First-principles data

Formula; Case; Functional; Remark; Result
freestanding (001)-oriented tetragonal ZrO₂ (P42/nmc) thin film with a thickness of 8 cation layers; indexed to lattice parameters 3.6, 3.6 and 5.2 Å, clean slab with relaxed in-plane lattice vectors, areas of the bulk-truncated slab; one-shot HSE06 on r2SCAN+rVV10 orbitals and geometries; "not checked against measurements; the film left that phase as it relaxed, and what it became depends on the search"; "surface excess energy per unit area relative to the parent crystal, averaged over both sides 0.878 J m-2; ΔE_tot w.r.t. the bulk P21/c phase 273.6 meV per cation"
freestanding (100)-oriented tetragonal HfO₂ (P42/nmc) thin film with a thickness of 8 cation layers; Miller indices refer to a 3.6 × 3.6 × 5.2 Å cell, 2×1 supercell, clean surfaces; LDA on r2SCAN+rVV10 geometries; "not checked against measurements; the film left that phase as it relaxed, and what it became depends on the search"; "surface excess energy per unit area relative to the parent crystal, averaged over both sides 1.493 J m-2; ΔE_tot w.r.t. the bulk P21/c phase 543.0 meV per cation; vacuum-level difference ΔE_vac between the two sides (absolute value) 0.00 eV"
unsupported 6-cation-layer (001) slab cleaved from ferroelectric o-Hf₀.₅Zr₀.₅O₂ (Pca21); polar along c, alternating Hf/Zr cation planes, 26 Å² surface cell with 1 HCl added per face, faces named after the polarization direction as cut; PBEsol on r2SCAN+rVV10 geometries; "not checked against measurements; the film left that phase as it relaxed, and what it became depends on the search"; "slab energy in excess of the bulk crystal and free HCl at 0 K, divided by the total area of both surfaces 0.586 J m-2; energy measured from the monoclinic (P21/c) bulk and a reservoir of free HCl at 0 K 217.0 meV per cation"